Calculated properties

PBEsol+DMFT predicts that a neutral O vacancy defect (VO) (site 3 of 4) in monoclinic MgCrP2O7 (#5) (33-atom cell) has a largest lasting magnetic moment of any d shell in the paramagnetic regime of 3.930 μB and a highest instantaneous on-site magnetic moment of the d electrons of 3.969 μB.